Calculated properties

Calculations on S on Se's site in Mg5Se4S (Immm) (site 4j at 0.5 0 0.1, in the growth that favours it most) with r²SCAN with HSE06 band edges yield a formation energy with Fermi level at valence band top (charge 0) of 0.04 eV. Calculations on $\mathrm{S_{O}}$ in Li$_2$PtI$_6$O$_{18}$ (No. 143) (3d position, fractional coordinates 0.53, 0.39, 0.32, host decomposition products as atomic reservoirs) with r²SCAN with HSE06 band edges (remark: further charges may be stable) yield a formation energy with Fermi level at valence band top (charge +2) of 4.72 eV, a formation energy with Fermi level at valence band top (charge +1) of 6.41 eV and a formation energy with Fermi level at valence band top (charge 0) of 8.04 eV. With r²SCAN with HSE06 band edges, we obtain for $\mathrm{Mg_{Cu}}$ in CuSrSeF (No. 129) (at the allowed chemical potentials that minimize its formation energy) a formation energy with Fermi level at valence band top (charge +1) of 0.71 eV and a formation energy with Fermi level at valence band top (charge -1) of 5.55 eV. With r²SCAN with HSE06 band edges, we obtain for $\mathrm{F_{Te}}$ in AgLaOTe (No. 129) (at the allowed chemical potentials that minimize its formation energy) (remark: further charges may be stable) a formation energy with Fermi level at valence band top (charge +1) of 1.45 eV, a formation energy with Fermi level at valence band top (charge 0) of 2.27 eV, a formation energy with Fermi level at valence band top (charge -1) of 3.12 eV, a formation energy with Fermi level at valence band top (charge -2) of 5.11 eV and a formation energy with Fermi level at valence band top (charge -3) of 7.08 eV. Calculations on $\mathrm{Va_{Pr}}$ in PrNaO$_2$ (No. 141) (at the allowed chemical potentials that minimize its formation energy) with r²SCAN with HSE06 band edges yield a formation energy with Fermi level at valence band top (charge +1) of 4.29 eV, a formation energy with Fermi level at valence band top (charge -1) of 5.66 eV, a formation energy with Fermi level at valence band top (charge -2) of 6.87 eV and a formation energy with Fermi level at valence band top (charge -3) of 8.85 eV. With r²SCAN with HSE06 band edges, we obtain for $\mathrm{O_{i}}$ in ZrMg$_6$O$_8$ (No. 225) (at the allowed chemical potentials that minimize its formation energy) (remark: further charges may be stable; The perfect crystal gains by a distortion that a defect or a carrier set off in another calculation, so it is probably unstable at 0 K, and these numbers are for the undistorted form) a formation energy with Fermi level at valence band top (charge 0) of 2.83 eV, a formation energy with Fermi level at valence band top (charge -1) of 4.81 eV and a formation energy with Fermi level at valence band top (charge -2) of 8.55 eV. Calculations on $\mathrm{N_{Se}}$ in AlZnPSe (No. 160) (at the allowed chemical potentials that minimize its formation energy) with r²SCAN with HSE06 band edges yield a formation energy with Fermi level at valence band top (charge 0) of 3.42 eV and a formation energy with Fermi level at valence band top (charge -1) of 3.52 eV. With r²SCAN+rVV10 with HSE06 band edges, we obtain for $\mathrm{Sb_{Se}}$ in GaSe$_2$ (No. 1) (Wyckoff site 1a, (x, y, z) = (0.4, 0.49, 0.43), atomic chemical potentials minimizing the defect formation energy) a formation energy with Fermi level at valence band top (charge +1) of 0.40 eV, a formation energy with Fermi level at valence band top (charge 0) of 1.16 eV and a formation energy with Fermi level at valence band top (charge -1) of 2.16 eV.